Simulation summary

| Crystal | Symmetry | Theory | Result |
|---|---|---|---|
| C12H8Hg2I4N6 | P-1 | r2SCAN+rVV10 | effective mass of holes at 12° to the ac-plane normal 0.84 m₀; hole effective mass along a direction 16° from [101] 4.2 m₀; hole effective mass along a direction 8° from [10−1] 7.5 m₀ |
| Nb12CuSn3 | Pmmm | DFT (r2SCAN) | V/N 18.1 Å³ per atom |
| Y2CoCuC | P4/mmm | DFT (r2SCAN) | closest Co–C contact distance 1.79 Å; closest Y–C contact distance 2.47 Å; closest Y–Cu contact distance 3.05 Å |
| Mn2Cu4InSn | R-3m | DFT (r2SCAN) | volume magnetization μ0M 0.80 T; DOS spin polarization at EF -9 % |
| Ca3Ni2In7 | Cmmm | DFT (r2SCAN) | width of the hyperbolic region 0.00 eV; average imaginary part of the interband relative permittivity (800–2500 nm) 47 |
| CaLa2MgRu | P4/mmm | DFT (r2SCAN) | unscreened Drude plasma frequency ħω_p 2.91 eV; minimum unscreened plasma energy over polarizations 2.61 eV; energy of the lowest-lying plasmon 11.16 eV; plasmonic quality factor −ε1/ε2 at 633 nm 0.53; total solar absorptance of an opaque surface 40 %; fraction of daylight transmitted by a 10-nm-thick film 37 % |
| Pb3Se2S | Immm | r2SCAN+rVV10 | enthalpy of formation -0.66 eV atom⁻¹ |
| CrFeNi2 | P4/mmm | DFT (r2SCAN) | avg. Bader charge (Cr) 0.73 e; avg. Bader charge (Fe) 0.18 e; avg. Bader charge (Ni) -0.46 e |